First-principles data

crystal	system	functional	remark	result
a free-standing (-101) film of 8 cation layers cut from monoclinic (P21/c) Hf0.5Zr0.5O2	Hf and Zr in alternate planes, with 2 H2O taken up on each face per 35 Å² cell	r2SCAN+rVV10	this method missed its lab check	surface energy (mean of both faces, relative to the crystal and free H2O at 0 K) 0.23 J m⁻²; ΔE_ads per H2O vs. the bare slab (exothermic if negative) -1.637 eV
unsupported 8-cation-layer ZrO2 (111) slab cleaved from the monoclinic P21/c phase	equilibrium in-plane lattice, per-area values based on the as-cut area, adsorbate-free	LDA on r2SCAN+rVV10 geometries	not checked against measurements	surface energy (mean of both faces) 1.43 J m⁻²; energy with respect to the bulk monoclinic (P21/c) phase 276.1 meV per cation; vacuum-level difference ΔE_vac between the two sides (absolute value) 0.00 eV
vacuum-separated HfO2 (010) slab containing 6 cation planes and constructed from the non-centrosymmetric orthorhombic structure (space group Pca2_1)	P ∥ c, 1 HCl(ads) per face, 26 Å² cell	LDA on r2SCAN+rVV10 geometries	not checked against measurements	surface energy (mean of both faces, relative to the crystal and free HCl at 0 K) 0.73 J m⁻²; energy with respect to the bulk monoclinic (P21/c) phase and isolated HCl at 0 K 249.1 meV per cation; polymorph energy of the bulk from which the slab was cut, measured from the monoclinic (P21/c) bulk 48.6 meV per cation; ΔE_ads per HCl vs. the bare slab (exothermic if negative) -2.298 eV